cubic BAs (boron arsenide) [F-43m], (111) biaxial tension, equal in-plane strains, zero out-of-plane normal stress by r2SCAN (remark: not checked against measurements) -> biaxial σ_ideal (true stress, first peak) 27.8 GPa, biaxial engineering strain at peak stress 18 %, ratio of theoretical strength to biaxial modulus (σth/M) 0.074
cubic Ru (ruthenium) [Fm-3m], (110) biaxial tension, equal in-plane strains, zero out-of-plane normal stress by r2SCAN (remark: not checked against measurements; in r2SCAN an instability sets in before the peak) -> biaxial σ_ideal (true stress, first peak) 45.2 GPa, biaxial engineering strain at peak stress 14 %, ratio of theoretical strength to biaxial modulus (σth/M) 0.064
LiNbO3 [R3c], LiNbO3-type structure, in biaxial tension in (11-20), equal strains in the plane, free along its normal by HSE06 on r2SCAN geometries (remark: not checked against measurements; in r2SCAN an instability sets in before the peak) -> ideal biaxial strength estimated at the r2SCAN peak strain 13.0 GPa